Calculated properties

cubic FeF₃ (Pm3̄m) by r2SCAN+U → mean Bader basin volume (Fe) 7.1 Å³, mean Bader basin volume (F) 15.2 Å³
In₁₂RhLa₄ (Im3̄m) by r2SCAN meta-GGA → bulk modulus 63 GPa
Zn₃CuMg₂ (R3̄m) by r2SCAN meta-GGA → volume 15.4 Å³ per atom
Ag₄Pd₂Sr (I4/mmm) by r2SCAN meta-GGA → interband ε2 (0.5 eV) 39, interband ε2 (0.75 eV) 40, interband ε2 (1 eV) 40, interband ε2 (1.25 eV) 28, interband ε2 (1.5 eV) 23, interband ε2 (2 eV) 12
Ta₅Ge₃B (P6₃/mcm) by r2SCAN meta-GGA → bulk modulus 218 GPa
Pd₂MgCa (P4/mmm) by r2SCAN meta-GGA → interband ε2 (0.5 eV) 63, interband ε2 (0.75 eV) 70, interband ε2 (1 eV) 45, interband ε2 (1.25 eV) 19, interband ε2 (1.5 eV) 11, interband ε2 (2 eV) 8.3
SnMn₃Ta₂ (P6₃/mmc), 119Sn Mössbauer effect by r2SCAN meta-GGA → isomer shift against CaSnO3 or SnO2 (Sn) 1.37 mm/s, quadrupole splitting (Sn) 0.65 mm/s, field gradient Vzz (Sn) -6.91 ×10²¹ V/m², field gradient's asymmetry (Sn) 0.91
InAu₄Ca₃ (R3̄m) by r2SCAN meta-GGA → permittivity at 633 nm (ε1) -14, permittivity at 633 nm (ε2) 14
KIrHCl6 (P1) by HSE06 hybrid DFT → sizes of the largest moments within atomic spheres (Ir) 0.55 μB
LiBaCrF6 (P21/c) by r2SCAN+U → quadrupole coupling size (Ba) 50.6 MHz, highest NQR line (Ba) 28.1 MHz, field gradient Vzz (Cr) -1.30 ×10²¹ V/m², field gradient's asymmetry (Cr) 0.79, quadrupole coupling size (Cr) 4.71 MHz, highest NQR line (Cr) 2.59 MHz
GaZnMg₃ (C2/m) by r2SCAN meta-GGA → states at the Fermi level 0.30 per eV per atom
ZnPtRhNb (I4̄m2) by r2SCAN meta-GGA → plasma frequency 3.01 eV, rms Fermi velocity 3.84 ×10⁵ m/s, resistivity times mean free path 25.0 ×10⁻¹⁶ Ω m², lowest plasma frequency 2.46 eV, highest plasma frequency 3.87 eV, resistivity times mean free path along best axis 15.9 ×10⁻¹⁶ Ω m²